Simulation summary

Crystal	Space group	Method	Result
Mg3CuSn	Pmma	r2SCAN	electronic density of states at the Fermi level N(EF) 0.33 per eV per atom
ZrMn5Ga7	Imm2	r2SCAN	Drude plasma frequency 1.57 eV; Fermi velocity vF (rms) 1.85 ×10⁵ m/s; bulk resistivity × electron mean free path 39.9 ×10⁻¹⁶ Ω m²; ωp,min 1.48 eV; Drude plasma energy (maximum over directions) 1.68 eV; best-axis ρλ 37.2 ×10⁻¹⁶ Ω m²
Fe2Pt4Cu3	C2/m	r2SCAN	worst-axis ρ0λ 14.9 ×10⁻¹⁶ Ω m²; transport spin polarization 52 %
Zr2TiAgC	P4/mmm	r2SCAN	cell volume per atom 17.3 Å³/atom
Ba2Mg12Sn7	P-3	HSE06	calculated smallest direct band-gap energy Eg,dir 0.57 eV; calculated SOC-corrected band gap 0.00 eV
Ta2Ga	I4/mcm	r2SCAN	E_form -0.31 eV/atom
Zr2CoNi6	C2/m	r2SCAN	volume dependence of the magnetic moment, ∂ln m/∂ln V 2.32; bulk modulus of elasticity 187 GPa
Sc4GaSnC2	P-6m2	r2SCAN	electronic density of states at the Fermi level N(EF) 0.16 per eV per atom
SrCoZr2N4	Cmcm	r2SCAN shifted to the HSE06 gap	calculated absorption threshold measured from the band-gap energy 0.36 eV; direct absorption edge (α = 10 μm⁻¹) 1.48 eV; coefficient of direct absorption for 589 nm light 23 per μm; η_max of an ideal 0.5 μm thick solar cell (direct transitions only) 22.1 %
BaBi5	Cmmm	r2SCAN+rVV10	dNN(Bi–Bi) 3.26 angstrom; Ba–Bi nearest-neighbor distance 3.58 angstrom
Ag4BiF7	C2/m	r2SCAN+rVV10	electron DOS mass mde 1.3 m0; effective conduction band density of states (300 K) 3.8e+19 per cm³; energy separation to the next conduction band 1.09 eV; hole effective mass 4.0 m0; hole density-of-states effective mass 7.0 m0; valence band effective density of states Nv at 300 K 4.6e+20 per cm³
Tl3CdNi2F9	P-3m1	r2SCAN+U	largest spin magnetic moment in an atom-centered sphere 1.75 μB
MnSn2 (manganese distannide)	Fddd	r2SCAN	volume dependence of the magnetic moment, ∂ln m/∂ln V 1.04; bulk modulus of elasticity 54.4 GPa
TaNbPd6	Pmm2	r2SCAN	reflectance at 450 nm 56 %; reflectance at 550 nm 54 %; reflectance at 633 nm 57 %; reflectance at 650 nm 57 %
Ta2GeC	P63/mmc	r2SCAN	wavelength of the dip in reflectivity 440 nm; dip reflectivity R_dip 47 %
ScZrNi2	Amm2	r2SCAN	CIE L* 79; a* value 1; yellowness (b*) 2; C* (CIELAB color) 2
SrSnTe2	R-3m	r2SCAN+rVV10	stiffness coefficient c11 69.1 GPa; stiffness coefficient c12 18.5 GPa; stiffness coefficient c13 31.7 GPa; stiffness coefficient c33 63.4 GPa; stiffness coefficient c44 37.6 GPa; stiffness coefficient c14 16.5 GPa
C20H20AgF6N4Sb	I-4	r2SCAN+rVV10	distance to the convex hull 238 meV atom⁻¹; E_coh 4.81 eV/atom; calculated density 1.96 g/cm^3; formation energy per atom including spin-orbit coupling -0.362 eV/atom
BaCrSe2	P4/nmm	r2SCAN+rVV10	cell volume per atom 27.2 Å³/atom
Rh2InSn	P4/mmm	r2SCAN	Drude plasma frequency 5.83 eV; Fermi velocity vF (rms) 7.03 ×10⁵ m/s; bulk resistivity × electron mean free path 11.2 ×10⁻¹⁶ Ω m²; ωp,min 4.89 eV; Drude plasma energy (maximum over directions) 7.37 eV; best-axis ρλ 7.36 ×10⁻¹⁶ Ω m²
Mg2Co5InB2	P4/mbm	r2SCAN	average Bader volume per Mg atom 5.2 Å3; average Bader volume per Co atom 14.0 Å3; average Bader volume per In atom 17.1 Å3; average Bader volume per B atom 8.7 Å3
Ti2Te3	C2/m	r2SCAN	bulk modulus B 47 GPa
full-Heusler Ru2VGe	-	r2SCAN	average Ru Bader charge -0.68 e; average V Bader charge 1.18 e; average Ge Bader charge 0.18 e
Zr4C2As	Cmcm	r2SCAN	reflectance at 450 nm 41 %; reflectance at 550 nm 40 %; reflectance at 633 nm 44 %; reflectance at 650 nm 46 %